r2SCAN+rVV10 gives layered hexagonal (held flat) AlN with Mg on 16.7% of the cation sites and Hf on 16.7% of the cation sites (clamped to the wurtzite phase's (0001) plane at +1% biaxial strain, one quasi-random Al32Mg8Hf8N48 cell) a volume per cation of 20.63 Å^3, a c-to-a ratio of 1.365 and an average in-plane stress (positive = tensile, negative = compressive) of -20.1 GPa.
PBEsol on HSE06 geometries gives a pair made of oxygen-site nitrogen and an oxygen vacancy in zircon-type ZrSiO4 (charge +2, spin 1/2, about Cs symmetry, nucleus: Si with 3 O at 1.63 Å and 1 N at 1.77 Å, 1.77 Å from the atom with the most spin) (remark: the isotropic part lacks core polarization) an isotropic ²⁹Si hyperfine parameter A_iso of 28.1 MHz and a silicon-29 dipolar hyperfine coupling constant (A∥ − A_iso)/2 of 0.94 MHz.
HSE06 on r2SCAN geometries gives an O atom (neighbours Ga at 2.12 Å (which has 5 O), In at 2.12 Å (6 O), In at 2.17 Å (5 O), In at 2.18 Å (4 O); 3.75 Å from the defect) at an O vacancy with one H 2.6 Å away (charge 0; as H on metal; the missing O was bonded to 4 In; the metals nearest to the vacant site are In at 2.1 Å, In at 2.2 Å, In at 2.6 Å, In at 2.7 Å and Ga at 3.6 Å) in amorphous InGaZnO4 of low density (5.53 g/cm³) (remark: not checked against measurements; a learned potential made the glass; this form is never the stable one in HSE06) a one-third of the trace of the ¹⁷O hyperfine tensor of -35.7 MHz, an oxygen-17 principal hyperfine parameter A of smallest magnitude of -25.7 MHz, a ¹⁷O hyperfine tensor eigenvalue of second-largest magnitude of -25.8 MHz and a principal ¹⁷O hyperfine coupling constant of largest magnitude of -55.7 MHz.
r2SCAN with a full core hole predicts that an O atom (of a hydroxyl; neighbours Ga at 2.08 Å (which has 5 O), Ga at 2.10 Å (5 O), Ga at 2.14 Å (5 O); H at 0.970 Å; 0.97 Å from the defect) at interstitial H (charge +1; as a hydroxyl; nearest metals Ga at 2.5 Å, Ga at 2.5 Å, Zn at 2.5 Å, Zn at 2.5 Å and Ga at 2.6 Å) in amorphous gallium zinc oxide with an atomic Ga:Zn ratio of 5:1 (remark: such values missed their lab check; a learned potential made the glass; includes a lasting rearrangement of the glass) has a ΔE_onset (O K-edge XAS, relative to the same atom without the defect) of 1.68 eV and an O K-edge absorption centroid shift relative to the same atom without the defect of 0.91 eV.